Simulation summary

Task: estimate the RPA@r²SCAN result for YIrP [P-6m2].
Answer: formation enthalpy -1.18 eV atom⁻¹

Task: estimate the rMS-RPBEl result for SnGeSi [P-3m1].
Answer: density of states within about 0.2 eV of the Fermi energy 0.190 states/eV per atom

Task: estimate the DFT (r2SCAN) result for Hf₂Ir₃Ni₃ [Pmmm] (-0.75% biaxial strain parallel to (010)).
Answer: average volume per atom 14.0 A^3/atom

Task: estimate the TPSS result for TiMnCo4 [F-43m] (remark: doubtful).
Answer: net magnetization 1.41 μB/atom

Task: estimate the DFT (PBEsol) result for Co2RuNiCu3 [Amm2].
Answer: formation enthalpy 0.15 eV atom⁻¹

Task: estimate the r²SCAN+D3(BJ)-ATM result for C₂₀H₈S₂ [P2₁/c] (at 3 GPa).
Answer: effective mass of electrons 3.24 mₑ

Task: estimate the DFT (PBEsol) result for Ba₂ZnO₃ [Immm] (+1% [100] uniaxial strain).
Answer: effective mass of electrons 0.58 mₑ

Q: What does hybrid DFT (HSE06) give for Ga₆InN₂As₅ [Cm]?
A: The calculated E_g is 0.42 eV.

Q: What does DFT (PBEsol) give for FeCoPtNi [Pmmm] (+1.5% [010] uniaxial strain)?
A: The maximum distance from Fe to its first-shell neighbors is 2.592 Å and the ⟨ε_⊥⟩ is -0.544 %.

Q: What does r²SCAN+rVV10 give for Nb₄Te₇Se [Cm]?
A: The mass density is 6.903 g cm⁻³, the average nearest-neighbor distance ⟨d_NN⟩ is 2.740 Å, the a-axis lattice constant is 28.49 Å, the b-axis length is 3.660 Å, the lattice parameter c is 6.350 Å and the interaxial angle β in the conventional cell is 102.5 deg.

Q: What does DFT (PBEsol) give for TaReGe [P-62m]?
A: The mass density is 16.00 g cm⁻³, the average nearest-neighbor distance ⟨d_NN⟩ is 2.592 Å, the a-axis lattice constant is 7.087 Å, the lattice parameter c is 3.148 Å and the average distance from the Re site to its 4 nearest neighbors is 2.550 Å.

Q: What does DFT (r2SCAN) give for Ti₄RuAl₅ [P4/mmm]?
A: The density of states within about 0.2 eV of the Fermi energy is 0.757 states/eV per atom.

Q: What does SevenNet-0 (machine-learned potential) give for Cr₃Ru₇ [C2/m] (remark: without LO-TO splitting)?
A: The top zone-centre optical mode is 225 cm⁻¹.

Q: What does hybrid DFT (HSE06) give for Ir2Ni [Fmmm]?
A: The density of states within about 0.4 eV of the Fermi energy is 0.664 states/eV per atom.

Task: estimate the r²SCAN+rVV10 result for Ta2Ag [Fmmm].
Answer: average volume per atom 17.6 A^3/atom

Task: estimate the DFT (PBEsol) result for Nb5MoCo4 [P4/mmm].
Answer: density of states within about 0.2 eV of the Fermi energy 1.121 states/eV per atom

Q: What does PET-MAD-S 1.6 (machine-learned potential) give for Y₂AsSb [P-6m2]?
A: The G_VRH is 45.76 GPa, the Young's modulus (Voigt–Reuss–Hill average) is 111.5 GPa, the highest phonon frequency at q = 0 for the cell used in the calculation is 216.4 cm⁻¹, the ΔE relative to the P63/mmc configuration is 33.83 meV per atom, the Poisson's ratio (Hill) is 0.218 and the polycrystalline P-wave velocity is 4.753 km/s.

Task: estimate the LAK result for Sb₂AlPAs₂ [P3m1] (at 3 GPa).
Answer: density of states within about 0.4 eV of the Fermi energy 0.203 states/eV per atom

Task: estimate the RPA@r²SCAN result for Ni₃AuAl₂ [P6/mmm].
Answer: formation enthalpy -0.16 eV atom⁻¹

Q: What does WC give for Y₂Ir₂Co [Immm]?
A: The average volume per atom is 18.8 A^3/atom.

Task: estimate the hybrid DFT (HSE06) result for V2Ru [I4/mmm].
Answer: incompressibility 271 GPa

Task: estimate the DFT (PBEsol) result for La₆UO₁₂ [R-3] (+1% biaxial strain parallel to (0001)) (remark: without LO-TO splitting).
Answer: top zone-centre optical mode 679 cm⁻¹

Q: What does SCAN+rVV10 give for C6H4N2O4 [P21/c] (at 4.5 GPa) (remark: doubtful)?
A: The hole conductivity effective mass (directional harmonic mean) is 2.422 mₑ.

Q: What does DD-r²SCANH give for Li₂TlAsS₄ [I-42m]?
A: The calculated lowest direct bandgap is 2.893 eV and the median optical excitation energy is 7.138 eV.